[PET-MAD (a learned potential that was trained on r2SCAN), at its own relaxed structure and not DFT's] rock salt LiH: formation enthalpy = -0.47 eV atom⁻¹; vs experimental value: formation enthalpy -21.6 kcal/mol (rock-salt)
[rev-vdW-DF2] ScSI [Pmmn]: calculated minimum direct band gap = 1.63 eV